First-principles data

N vacancy near the interface of Si₃N₄ deposited on the polar faces of Al₀.₂₅Ga₀.₇₅N, 4.0 Å into the amorphous Si3N4 from interface 2, the N face, (000-1), of Al0.25Ga0.75N against Si3N4, at a site bonded to 3 Si
functional: TASK
remark: one site in one model; shallow levels aren't counted; the defect moves or rebonds away from this site
stable charge state at the VBM of Al₀.₂₅Ga₀.₇₅N: 3 e
most stable defect charge when the Fermi energy is at the bottom of the Al₀.₂₅Ga₀.₇₅N conduction band: -1 e

clean Si(111)-2×2 with adatoms, reaction SiH3CH3(g) → SiH3* + CH3* (dissociative adsorption; SiH3 goes to the Si rest atom and CH3 to the Si adatom) at an adatom and the nearest rest atom (bare Si and bare Si), 1.54 nm² cell
functional: r²SCAN+rVV10
Si-Si distance at the transition state (a bond that the reaction forms): 2.74 Å
saddle-point distance R(C···Si) of the bond formed in the reaction: 2.34 Å
saddle-point distance R(Si···C) of the bond broken in the reaction: 2.12 Å
imaginary wavenumber of the transition state (lower limit): 377 cm⁻¹

CH₃CO* → CH₃C* + O* on Mo(111)
functional: rev-vdW-DF2
stretched C-O bond length in the TS geometry (bond breaking): 1.68 Å
TS imaginary mode frequency with a frozen slab (absolute value): 330 cm⁻¹
net Bader charge on the adsorbate in the activated complex: -1.44 e
ZPE correction to the forward barrier: -0.07 eV

GaAs (F-43m), recoiling As atom, bonded to 4 Ga, 144-atom cell at 0 K, kicked along [-0.2 -1 -0.57], 29° from pointing at a bonded neighbour, on a line that passes 1.2 Å from the Ga atom 2.1 Å ahead
functional: r²SCAN molecular dynamics
remark: not checked against measurements
stored energy E_stored of the relaxed displacement damage from a primary knock-on atom of 22.6 eV: 2.65 eV
stored energy E_stored of the relaxed displacement damage from a primary knock-on atom of 24.8 eV: 5.30 eV

amorphous Al₂O₃ with 7.2 OH/nm², reaction [C2H3O2]* + AlMe2(OiPr) → Me* + [C2H3O2]AlMe(OiPr)* (AlMe2(OiPr) = isopropoxodimethylaluminium) at a full inhibitor layer of acetic acid (bound by AcOH + OH* → C2H3O2* + H2O; 5.4 per nm²), 1.11 nm² cell
functional: r²SCAN+rVV10
remark: not checked against measurements; one patch of a glass that a learned potential made; the reference layer relaxed to a lower form; the slab has a lower form
transition-state energy relative to the separated reactants: 0.68 eV
ETS − EIS, with the adsorbed state as initial state (IS): 2.20 eV
ΔE_rxn (separated reactants → adsorbed products): 0.11 eV

SiMe4 adsorbed on fluorinated monoclinic HfO2(-111), with 18.3 F per nm², coverage 0.76 per nm², intact
functional: ωB97M-V//r²SCAN+rVV10
remark: not checked against measurements; the surface is metastable, as it has a lower form; a bond of the surface opens
binding energy to the surface (negative if bound): -0.44 eV

a-InZnO (In:Zn = 1:2), O atom (bonded to 2 In and 1 Zn at 1.92 to 2.08 Å), defect-free, quenched sample 2
functional: DFT-r2SCAN
remark: such values missed their lab check; a learned potential made the glass
¹⁷O quadrupole coupling C_Q (eQV_zz/h): 3.82 MHz
asymmetry parameter of the nuclear quadrupole interaction: 0.16

the gas-phase dissociative ionization e⁻ + EtNH2 → C2H5⁺ + NH2 + 2 e⁻, parent molecule: ethylamine
functional: PBE0-D3(BJ)//ωB97X-D3(BJ)
thermochemical onset at 0 K: 11.65 eV

dissociation of adsorbed C₂H₅ into C₂H₄* and H* on Al-terminated Al₃Ti(110)
functional: r²SCAN+rVV10//rev-vdW-DF2
remark: not checked against measurements
reaction energy with each species adsorbed separately: 0.55 eV

CH₂NHCHC* → CHNHCHC* + H* on Ni(111)
functional: r²SCAN+rVV10//rev-vdW-DF2
remark: not checked against measurements
reaction energy with each species adsorbed separately: -0.30 eV

amorphous Ta₂O₅ with 4.7 OH/nm², MoO2Cl2 adsorbed on a full inhibitor layer of ethanol (bound by EtOH + OH* → C2H5O* + H2O; 4.7 per nm²), 1.27 nm² cell, gas at 10 Pa
functional: transition-state theory on optB88-vdW//r²SCAN+rVV10
remark: not checked against measurements; one patch of a glass that a learned potential made; the slab has a lower form; with estimated vibrations
log10 of the equilibrium site occupancy (fraction of sites) by the intact molecule at 400 °C, neglecting reactions: -8.0

the gas-phase ion-pair formation e⁻ + NbF4(NHMe) → NbF3(NHMe)⁺ + F⁻ + e⁻
functional: B2GP-PLYP-D3(BJ)//ωB97X-D3(BJ)
remark: not checked against measurements
thermochemical onset at 0 K: 9.11 eV

Ag (Fm3̄m, No. 225), jump of one solute Mo atom into a neighboring Ag vacancy, 2.9 Å jump with fractional vector 0, 0.5, 0.5
functional: DFT-PBEsol
remark: not checked against measurements; sensitive to the k-points; not relaxed in its magnetic state
forward hop barrier: 0.92 eV

C2H2 adsorbed on bare W(110), coverage 0.88 per nm², intact
functional: vdW-DF2
shortest interfacial C-W bond, adsorbate C to substrate W: 2.21 Å

4H-SiC (P63mc) with N on 1.56% of the Si sites (7.6×10²⁰ cm⁻³), periodic array of neutral dopants, site beside 4 C (quasi-cubic), at the undoped r2SCAN lattice, site symmetry m, no spin-orbit coupling
functional: DFT-r2SCAN
remark: not checked against measurements; another form is close in energy, and other methods may prefer it
N character of the CBM: 1.4 %
minority-minus-majority spin splitting of the conduction band minimum (CBM): 0.020 eV

amorphous InGaZnO4 (cooled at 3 K/ps), O atom (bonded to 1 In and 3 Ga; 2.48 Å from the defect) at interstitial H (charge -1; as a hydroxyl; nearest metals Zn at 2.5 Å, Ga at 2.7 Å, Ga at 2.8 Å, Zn at 2.8 Å and In at 2.9 Å)
functional: LAK on r²SCAN geometries
remark: such values missed their lab check; a learned potential made the glass; metals trap two of the electrons, and in HSE06 such forms are almost never as stable as charge +1
¹⁷O quadrupole coupling C_Q (eQV_zz/h): -2.84 MHz

isolated neutral Sr–Te diatomic system, lowest electronic state found
functional: scalar-relativistic r²SCAN
HOMO energy at 0.7 Å: -4.24 eV
HOMO energy at 0.8 Å: -3.73 eV
HOMO energy at 0.9 Å: -3.51 eV
HOMO energy at 1 Å: -3.21 eV
HOMO energy at 1.1 Å: -2.78 eV
HOMO energy at 1.2 Å: -2.31 eV

gaseous AsH2(NMe2), name: (dimethylamino)arsine
functional: ωB97M-V without VV10//ωB97X-D3(BJ)
permanent dipole moment (PDM): 0.77 D

tetragonal (P42/nmc) Hf0.5Zr0.5O2 with Cr on 6.25% of the cation sites and compensating vacancies on 1.56% of the O sites, stress-free, one quasi-random Hf15Zr15Cr2O63 cell
functional: DFT-PBEsol
remark: the same calculation in r2SCAN+rVV10 missed its lab check; the tetragonal cell is distorted, and is tetragonal only on average
relative energy with respect to the ferroelectric Pca2_1 phase: 38.9 meV per formula unit

the bcc Mo(110) / about 14 Å of melt-quenched MoO2 / bcc Mo(110) junction, the lowest in energy of 3 small samples, listed from the bottom up, close-packed rows parallel
functional: PBEsol + Landauer transport
remark: the same calculation in r2SCAN missed its lab check on sharp joins of pure metals; a learned potential made the glass; its magnetic state is unsure
resistance-area product: 12.9 fΩ m²
electron reflection coefficient R (mean): 93.9 %
ballistic Landauer conductance per unit area: 0.07254 ×10¹⁵ S/m²

gaseous Ni(MeCp)H⁺, doublet, cation of: hydrido(methylcyclopentadienyl)nickel
functional: ωB97X-D3(BJ)
zero-point vibrational energy (ZPVE): 3.241 eV

aqueous cleavage of the Si-Si bond of SiH2-SiH2 in the ring SiH2(SiH2)4 (a cluster model of amorphous silicon) by F⁻, 3 further explicit waters, etchant at 1 mol/L, associative path
functional: ωB97M-V/C-PCM//B3LYP-D4
remark: this method missed its lab check
ΔG of the product complex vs. separated reactants (25 °C): -42.1 kJ/mol

Mo-substituted SnO₂ (P42/mnm, Sn-site dopant fraction x = 4.17%, N_Mo = 1.1×10²¹ cm⁻³), periodic array of neutral dopants, at the undoped r2SCAN lattice, no spin-orbit coupling
functional: LAK on r²SCAN geometries
remark: not checked against measurements
impurity scattering potential for electrons (rms matrix element times cell volume) at q = 0.65 Å⁻¹ and 1.50 eV from the conduction band edge: 55 eV Å³

Al₃Ni₂ (P3̄m1, No. 164), antisite Al on the Ni sublattice (Al(Ni))
functional: RPBE + dilute-defect thermodynamics with r²SCAN vibrations
remark: not checked against measurements
log₁₀ of the thermal-equilibrium defect concentration per lattice site at 400 °C at exact stoichiometry: -4.2
log10 of the equilibrium defect concentration per lattice site at 400 °C with 0.2 at.% excess Al: -2.7
log10 of the equilibrium defect concentration per lattice site at 400 °C with 0.2 at.% excess Ni: -6.6